First-principles data

Substitutional Mg on the Cu site (Mg_Cu) in Cu2CdSnTe2S2 [Fmm2] (optimal growth conditions for forming the defect) was studied in r²SCAN+rVV10 with HSE06 band edges, where its E_form at the VBM (q = +1) equals 0.60 eV, its E_form at the VBM (q = 0) equals 1.15 eV and its E_form at the VBM (q = -1) equals 2.36 eV.
the (10-11) hexagonal PtPb surface (terminated by a half-occupied layer of Pt over Pb) was studied in r2SCAN meta-GGA, where its change in distance of the outermost Pt atoms from the slab midplane on relaxation equals -0.52 Å.
Substitutional Ru on the C site (Ru_C) in Si2(CN2)N2 [Aea2] (atomic chemical potentials pinned by the products of host decomposition) was studied in r²SCAN with HSE06 band edges, where its defect formation energy with EF halfway between the VBM and CBM equals 4.93 eV.
the (100) Hf2Si surface [I4/mcm] (terminated by Hf over Si) was studied in r2SCAN meta-GGA, where its isotropic part of the surface stress tensor (positive for tension) equals 0.8 N/m.
A Ga–N defect pair (Ga_Al–N_O) in sapphire (Al2O3) was studied in HSE06 hybrid DFT, where its E_bind (Ga_Al^0 + N_O^3+ ⇌ (Ga_Al–N_O)^3+, energy released on pairing) equals 0.22 eV, its E_bind (Ga_Al^0 + N_O^2+ ⇌ (Ga_Al–N_O)^2+, energy released on pairing) equals 0.21 eV, its E_bind (Ga_Al^0 + N_O^+ ⇌ (Ga_Al–N_O)^+, energy released on pairing) equals 0.14 eV, its E_bind (Ga_Al^0 + N_O^0 ⇌ (Ga_Al–N_O)^0, energy released on pairing) equals 0.11 eV and its E_bind (Ga_Al^0 + N_O^- ⇌ (Ga_Al–N_O)^-, energy released on pairing) equals 0.33 eV.
the (10-17) ordered Sr0.5Ca0.5Te surface [R-3m] (terminated by a half-occupied layer of Sr over Te, from the bulk band edges) was studied in r²SCAN+rVV10, where its VBM depth below vacuum equals 4.32 eV.
Within r²SCAN+rVV10, the (001) BiCuS2 surface [Pnma] (terminated by S over Cu, from the bulk band edges) is found to have an electron affinity (EA) of 4.69 eV.
Within r2SCAN meta-GGA, a S–F defect pair (S_O–F_i) in monoclinic HfO2 [P2_1/c] (remark: S_O–F_i can rearrange into a lower defect) is found to have a double donor level (2+/+) above Ev of 1.06 eV and a transition level (+/−) above Ev of 1.95 eV.
Within HSE06 hybrid DFT, a Te antisite on the Zn site (Te_Zn) in hexagonal ZnTe [P6_3mc] is found to have a double acceptor level (−/2−) above Ev of 1.54 eV and a double acceptor level (−/2−) below Ec of 0.80 eV.
Within r2SCAN meta-GGA, the (100) ZrVP surface [Pnma] (terminated by P over V) is found to have a work function of 4.57 eV.
the (001) Sc2MgZr surface [P4/mmm] (terminated by Sc over Zr) was studied in r2SCAN meta-GGA, where its work function equals 2.85 eV.
the (112) Nb4RhPt3 surface [C2/m] (terminated by Nb4RhPt3 over Nb4RhPt3) was studied in r2SCAN meta-GGA, where its isotropic part of the surface stress tensor (positive for tension) equals 2.6 N/m.
N on P's site in Ag3P11 [Cm] (site 2a at 0.81 0 0.04, in the growth that favours it most) was studied in r²SCAN with HSE06 band edges, where its E_form at the VBM (q = 0) equals 1.33 eV, its E_form at the VBM (q = -1) equals 2.92 eV and its E_form at the VBM (q = -2) equals 4.11 eV.
Within r2SCAN meta-GGA, the (110) CaTi5O11 surface [Pnma] (terminated by O over a half-occupied layer of Ti, 3 O, Ti, O, CaO2, Ti, a half-occupied layer of Ti, O, 2 O, Ti and O) is found to have a surface energy σ of 1.26 J m-2.
Within r2SCAN meta-GGA, a Hf–S defect pair (Hf_Si–S_O) in α-quartz SiO2 [P3_221] is found to have an E_bind (Hf_Si^0 + S_O^+ ⇌ (Hf_Si–S_O)^+, energy released on pairing) of 0.67 eV and an E_bind (Hf_Si^0 + S_O^0 ⇌ (Hf_Si–S_O)^0, energy released on pairing) of 0.14 eV.
Within r2SCAN meta-GGA, the (103) Y2BiO2 surface [I4/mmm] (terminated by O over Y2Bi) is found to have a surface energy σ of 0.84 J m-2.
Within r²SCAN with HSE06 band edges, an O vacancy defect (Vac_O) in antipolar orthorhombic ZrO2 (growth environment most conducive to this defect, lattice site 8c (0.13, 0.71, 0.37)) (remark: further charges may be stable) is found to have a defect formation energy with EF halfway between the VBM and CBM of -1.22 eV.
Within PBE0, a F–Si defect pair (F_O–Si_Ga) in β-Ga2O3 is found to have an E_bind (F_O^+ + Si_Ga^+ ⇌ (F_O–Si_Ga)^2+, energy released on pairing) of -0.73 eV.
Within r²SCAN+rVV10, SrZn [R-3m] is found to have a shortest Zn–Zn distance of 2.59 Å and a nearest-neighbour Sr–Zn distance of 3.29 Å.
Within r2SCAN meta-GGA, a neutral O vacancy defect (Vac_O) in SrY2Si3O10 [P-1] (2i site at (0.24, 0.89, 0.49), O-rich conditions) is found to have a defect formation enthalpy ΔHf of 5.80 eV.
Within r²SCAN+rVV10, the (101) surface of BaAgTeF [P4/nmm] (ending in Ba over AgF) is found to have a surface energy σ of 0.63 J m-2.
Within r²SCAN with HSE06 band edges, substitutional Y on the Ba site (Y_Ba) in Ba(NO3)Cl [Pnma] (remark: further charges may be stable) is found to have a zero-phonon line for hole capture in charge state -1 of 3.52 eV, a Franck–Condon relaxation energy on hole trapping by the -1 charge state of 2.14 eV, an emission maximum assuming radiative hole capture by a center of charge -1 of 1.38 eV and a luminescence band width at 300 K for capture of a hole by the defect with charge -1 of 0.86 eV.
Within r²SCAN with HSE06 band edges, Na4CdU3N8 [R-3m] (remark: only lower bounds; Its two limits cross in one growth, so at every Fermi level some native defect's formation energy is below zero, and by these energies the crystal would disorder or decompose in that growth) is found to have a Fermi-level limit for hole doping measured upward from the top of the valence band of 1.32 eV and an EC − EF at the n-type dopability limit of 1.74 eV.
Bi vacancy in Bi25GaO39 [P1] (site 1a at 0.25 0.07 0.58, in the growth that favours it most) was studied in r²SCAN with HSE06 band edges (remark: further charges may be stable), where its defect formation energy with EF halfway between the VBM and CBM equals 1.21 eV.